Computed values

At the r2SCAN-D4//ωB97X-D3(BJ) level, gaseous ZrClI (name: chloroiodozirconium) (remark: not checked against measurements) shows an adiabatic ionization energy of 7.06 eV.
At the ωB97M-V//ωB97X-D3(BJ) level, gaseous Cd (name: cadmium atom) (remark: not checked against measurements) shows an adiabatic ionization energy of 8.80 eV.
At the ωB97M-V//ωB97X-D3(BJ) level, gaseous SiMeF(NHSiMe3) (name: fluoro(methyl)(trimethylsilylamido)silicon) (remark: not checked against measurements) shows an adiabatic ionization energy of 5.86 eV.
At the ωB97M-V//ωB97X-D3(BJ) level, gaseous SnCl3(OMe2) (name: trichloro(dimethyl ether)tin) (remark: not checked against measurements) shows an adiabatic ionization energy of 6.91 eV.
According to r2SCAN-D4//ωB97X-D3(BJ), gaseous AlMe2(NSi2H6) (name: (disilylamido)dimethylaluminium) (remark: not checked against measurements) has an adiabatic ionization energy of 8.51 eV, an adiabatic electron affinity of 0.41 eV and an anion vertical detachment energy of 1.33 eV.
According to ωB97M-V//ωB97X-D3(BJ), gaseous BHCl (name: chlorohydridoboron) has an adiabatic ionization energy of 7.43 eV.
At the CCSD(T)//ωB97X-D3(BJ) level, gaseous SeO2Br2 (name: dibromodioxoselenium) (remark: not checked against measurements; the ion is at best metastable) shows an adiabatic ionization energy of 11.12 eV.
At the PBE0-D3(BJ)//ωB97X-D3(BJ) level, gaseous ZrBr4 (name: zirconium tetrabromide) (remark: not checked against measurements) shows an adiabatic ionization energy of 10.21 eV, a vertical electron affinity of 1.35 eV, an adiabatic electron affinity of 1.78 eV and an anion vertical detachment energy of 2.19 eV.
According to ωB97M-V//ωB97X-D3(BJ), gaseous (CH3)2CHNNN (remark: not checked against measurements) has an adiabatic ionization energy of 9.30 eV.
According to ωB97M-V//ωB97X-D3(BJ), gaseous BF2(SMe2) (name: (dimethyl sulfide)difluoroboron) (remark: not checked against measurements) has an adiabatic ionization energy of 5.11 eV.
At the r2SCAN-D4//ωB97X-D3(BJ) level, gaseous Rh(Me-amd)2 (name: bis(N,N'-dimethylacetamidinato)rhodium) (remark: not checked against measurements; a ground state's spin is unsure) shows an adiabatic ionization energy of 5.95 eV.
According to r2SCAN-D4//ωB97X-D3(BJ), gaseous CoF2(OH) (name: difluoro(hydroxo)cobalt) (remark: not checked against measurements; a ground state's spin is unsure) has an adiabatic ionization energy of 11.34 eV.
At the CCSD(T)//ωB97X-D3(BJ) level, gaseous GaMe2(NSi2H6) (name: (disilylamido)dimethylgallium) (remark: not checked against measurements) shows an adiabatic ionization energy of 8.68 eV, an adiabatic electron affinity of 0.36 eV and an anion vertical detachment energy of 1.42 eV.
At the ωB97M-V//ωB97X-D3(BJ) level, gaseous CrO2I (name: iododioxochromium) (remark: not checked against measurements; a ground state's spin is unsure; spin-contaminated) shows an adiabatic ionization energy of 9.87 eV.
At the CCSD(T)//ωB97X-D3(BJ) level, gaseous NiOI (name: iodooxonickel) (remark: not checked against measurements; lacks the spin-orbit correction) shows an adiabatic ionization energy (the cation is rearranged) of 9.34 eV.
At the ωB97M-V//ωB97X-D3(BJ) level, gaseous SiHClBr (name: bromochlorosilyl radical) shows an adiabatic ionization energy of 7.61 eV.
At the CCSD(T)//ωB97X-D3(BJ) level, gaseous OsCp (name: (cyclopentadienyl)osmium) (remark: not checked against measurements; a structure keeps a stray imaginary mode) shows an adiabatic ionization energy of 6.22 eV and a vertical electron affinity of 0.67 eV.
At the CCSD(T)//ωB97X-D3(BJ) level, gaseous IrO2I2 (name: diiododioxoiridium) (remark: not checked against measurements) shows an adiabatic ionization energy (the cation is rearranged) of 8.47 eV and an adiabatic electron affinity of 4.36 eV.
At the r2SCAN-D4//ωB97X-D3(BJ) level, gaseous Ru(EtCp) (name: (ethylcyclopentadienyl)ruthenium) (remark: not checked against measurements) shows an adiabatic ionization energy of 5.51 eV and a vertical electron affinity of 0.61 eV.
At the r2SCAN-D4//ωB97X-D3(BJ) level, gaseous AlMe2(NEtMe) (name: (ethylmethylamido)dimethylaluminium) (remark: not checked against measurements) shows an adiabatic ionization energy of 7.34 eV.
According to ωB97M-V//ωB97X-D3(BJ), gaseous InH(SMe) (name: hydrido(methanethiolato)indium) (remark: not checked against measurements) has an adiabatic ionization energy of 6.68 eV.
According to CCSD(T)//ωB97X-D3(BJ), gaseous BMeEt (name: ethyl(methyl)boron) has an adiabatic ionization energy of 6.00 eV.
According to ωB97M-V//ωB97X-D3(BJ), gaseous Si(tBu)Cl (name: (tert-butyl)chlorosilicon) (remark: not checked against measurements) has an adiabatic ionization energy of 8.01 eV.
According to B2GP-PLYP-D3(BJ)//ωB97X-D3(BJ), gaseous FeCp(OH) (name: (cyclopentadienyl)(hydroxo)iron) (remark: not checked against measurements; a ground state's spin is unsure) has an adiabatic ionization energy of 8.14 eV.
At the r2SCAN-D4//ωB97X-D3(BJ) level, gaseous CCl2Br2 (name: dibromodichloromethane) (remark: not checked against measurements; the ion is at best metastable) shows an adiabatic ionization energy (the cation is rearranged) of 9.90 eV.
At the ωB97M-V//ωB97X-D3(BJ) level, gaseous Zr(iPr)(OMe)2 (name: isopropyldimethoxozirconium) (remark: not checked against measurements) shows an adiabatic ionization energy (the cation is rearranged) of 5.44 eV.
At the B2GP-PLYP-D3(BJ)//ωB97X-D3(BJ) level, gaseous SnCl3(NHtBu) (name: (tert-butylamido)trichlorotin) (remark: not checked against measurements; the ion is at best metastable) shows an adiabatic ionization energy of 8.64 eV.
At the B2GP-PLYP-D3(BJ)//ωB97X-D3(BJ) level, gaseous S3 (name: trisulfur) (remark: not checked against measurements) shows an adiabatic ionization energy (the cation is rearranged) of 9.19 eV, a vertical electron affinity of 2.19 eV and an anion vertical detachment energy of 2.75 eV.
According to CCSD(T)//ωB97X-D3(BJ), gaseous CF2ICF2I (name: tetrafluoro-1,2-diiodoethane) (remark: not checked against measurements) has an adiabatic ionization energy (the cation is rearranged) of 9.59 eV, a vertical electron affinity of 0.54 eV, an adiabatic electron affinity (the anion is in loosely held pieces) of 1.89 eV and an anion vertical detachment energy (the anion is in loosely held pieces) of 3.07 eV.
According to ωB97M-V//ωB97X-D3(BJ), gaseous Mo(tBu)Cl4 (name: (tert-butyl)tetrachloromolybdenum) (remark: not checked against measurements) has an adiabatic ionization energy (the cation is in loosely held pieces) of 6.83 eV.
At the B2GP-PLYP-D3(BJ)//ωB97X-D3(BJ) level, gaseous CCl2BrI (name: bromodichloroiodomethane) (remark: the ion is at best metastable) shows an adiabatic ionization energy of 9.52 eV.
At the CCSD(T)//ωB97X-D3(BJ) level, gaseous BMeCl (name: chloro(methyl)boron) shows an adiabatic ionization energy of 6.69 eV.